DFT results

crystal & symmetry & functional & remark & enthalpy of formation [eV per atom] \\
\hline
LaPtPdGa$_2$ & P4/nmm & HSE06 & doubtful: it includes the strain energy of another functional's geometry & -1.08 \\
Al4As3Sb & Cm & r²SCAN & - & -0.51 \\